Computed values

- Fe2Co3Ge (P-3m1): r²SCAN nearest-neighbour Fe–Co distance 2.45 Å, nearest-neighbour Co–Ge distance 2.48 Å
- Bi4Pd4Zr3 (I-42m, tetragonal): r²SCAN electron–LO-phonon coupling constant α_e 0.084, e⁻ polaron binding energy 2.0 meV, e⁻ polaron eff. mass 0.28 m_0, hole Fröhlich parameter α_h 0.131, hole polaron binding energy 3.1 meV, polaron-renormalised hole mass 0.61 m_0
- AlC3Y3 (Pmma, orthorhombic): r²SCAN+rVV10 closest C–C contact distance 1.32 Å, nearest-neighbour Al–C distance 2.01 Å, nearest-neighbour Y–C distance 2.35 Å
- HoS3Sc (Pnma, orthorhombic), T/K = 300: r²SCAN median heat-carrier MFP 9.3 nm, κ-weighted median phonon speed 2.0 km/s, median τ_ph (heat carriers) 5.9 ps